{"formula": "Ru(0001), with a quarter layer of O in hcp hollows (2×2)", "case": "C atom (in C3H7ClSi; bonded to 2 H, C and Si) of reacted Si(nPr)Cl3 (split into C3H7ClSi (on O and Ru) and 2 × Cl (on Ru)), coverage 0.99 per nm²", "xc": "PBEsol ΔSCF on r²SCAN+rVV10 geometries", "remark": "not checked against measurements; other products may be lower", "core-level C 1s binding-energy shift (relative to C bonded to 2 H, C and Si in gaseous Si(nPr)Cl3, after adding the adsorbate-free surface's work function) [eV]": -1.61}
{"formula": "amorphous SiO₂ surface bearing 4.1 OH groups per nm²", "case": "reaction O-H* + MoO2Cl2 → O-MoO2Cl* + HCl at a full inhibitor layer of hexamethyldisilazane (bound by SiMe3(NHSiMe3) + H* → SiC3H9* + SiC3H11N; 2.8 per nm²), 10 Pa gas pressure, 1.45 nm² cell", "xc": "transition-state theory on optB88-vdW//r²SCAN+rVV10", "remark": "not checked against measurements; one patch of a glass that a learned potential made; the slab has a lower form; with estimated vibrations", "lg(r_net / s⁻¹) per site, competing pathways excluded, T = 250 °C": -7.8, "lg(r_net / s⁻¹) per site, competing pathways excluded, T = 400 °C": -6.3, "lg(r_net / s⁻¹) per site, competing pathways excluded, T = 550 °C": -5.4}
{"formula": "amorphous In-Ga-Zn oxide (In:Ga:Zn = 1:1:2)", "case": "Zn atom (bonded to 4 O; 2.41 Å from the defect) at an O vacancy (charge 0; the missing O was bonded to 2 Ga and 1 Zn; nearest metals Ga at 1.6 Å, Ga at 1.6 Å, Zn at 2.4 Å, Zn at 3.2 Å and Zn at 3.6 Å)", "xc": "HSE06 on r²SCAN geometries", "remark": "such values missed their lab check; a learned potential made the glass", "nuclear quadrupole coupling constant C_Q of ⁶⁷Zn [MHz]": 35.7}
{"formula": "Ge(100)-(2×1) with 0.5 ML OH and 0.5 ML H (one of each on every dimer, OH all on one side of the row)", "case": "band of the bend of GeH bonded to three Ge (6 modes per cell) at the reacting site after the step O-H* + HfCl4 → O-HfCl3* + HCl, supercell cross-section 1.3 nm²", "xc": "rev-vdW-DF2", "remark": "the product may have lower forms", "mean harmonic wavenumber weighted by IR intensity [cm⁻¹]": 509}
{"formula": "amorphous Si₂N₂O surface bearing 1.7 NH₂ groups, 3.4 OH groups and 3.4 NH groups per square nanometer", "case": "etch step (*NH)2(*O)Si(OH) + HCl(g) → (*NH)(*O)SiCl(OH) + *NH2 (HCl breaking the Si-N back bond), fourfold-coordinated Si, initially 1.62/1.66 Å from its O neighbors and 1.70/1.73 Å from its N neighbors, 1.73 Å bond dissociates, 1.18 nm² simulation cell", "xc": "rev-vdW-DF2//r²SCAN+rVV10", "remark": "r2SCAN+rVV10 missed its lab check on barriers; a higher saddle may lie on the way; its edge-sharing tetrahedra may be unusually reactive; one patch of a glass that a learned potential made; one site of one small amorphous model; the saddle covers only a later part of the step; the saddle covers only part of the step; the surface is metastable, as it has a lower form", "Ea,rev [eV]": 0.54}
{"formula": "amorphous TiO2 with 4.1 OH per nm²", "case": "reaction O-H* + MoO2Cl2 → O-MoO2Cl* + HCl at a full inhibitor layer of aniline (bound by aniline + OH* → C6H6N* + H2O; 2.7 per nm²), less one molecule per cell,, 1.46 nm² cell", "xc": "r²SCAN+rVV10", "remark": "one patch of a glass that a learned potential made", "Bader net atomic charge of the reacting O at the saddle point [e]": -1.13, "Bader net atomic charge of the reacting H at the saddle point [e]": 0.50, "Bader net atomic charge of the reacting Mo at the saddle point [e]": 2.59, "Bader net atomic charge of the reacting Cl at the saddle point [e]": -0.53}
{"formula": "gaseous SiHI", "case": "name: iodosilylene", "xc": "binary-encounter-Bethe (BEB) theory on Hartree-Fock orbitals with an ωB97M-V threshold", "remark": "not checked against measurements", "⟨σ_ion v⟩ for Maxwellian electrons at kT_e = 2 eV [m³/s]": 6e-16, "⟨σ_ion v⟩ for Maxwellian electrons at kT_e = 3 eV [m³/s]": 4.1e-15, "⟨σ_ion v⟩ for Maxwellian electrons at kT_e = 5 eV [m³/s]": 2.2e-14, "⟨σ_ion v⟩ for Maxwellian electrons at kT_e = 10 eV [m³/s]": 9e-14}
{"formula": "Si(111) with a full layer of F, one on each top Si atom", "case": "etch step (*Si)2SiF2 + HF(g) → (*Si)SiF3 + *SiH (HF breaking the Si-Si back bond; once the site has reacted with 1 F2), 1.15 nm^2 surface supercell", "xc": "transition-state theory on HSE06-D3(BJ)//r²SCAN+rVV10", "remark": "r2SCAN+rVV10 missed its lab check on barriers; an adsorbed atom starts beneath the surface", "log10 of the reaction rate per free site (s⁻¹) from the gas at 1 Torr and 25 °C": -17.4, "log10 of the reaction rate per free site (s⁻¹) from the gas at 1 Torr and 250 °C": -8.8, "log10 of the reaction rate per free site (s⁻¹) from the gas at 1 Torr and 600 °C": -4.2}